| Compound | Case | Functional | Remark | Binding energy (positive if bound) relative to 2 separate atoms of interstitial H 0.2 Å into the amorphous HfO2 (Fermi level at the CBM of monolayer MoS2) [eV] |
|---|---|---|---|---|
| V_S + 2H defect close to the a-HfO$_{2}$/1L-MoS$_{2}$ interface | 1.5 Å into the monolayer MoS2 from interface 1 | HSE06+D3(BJ) | one site in one model; its depth differs with its charge; not checked against measurements | -0.02 |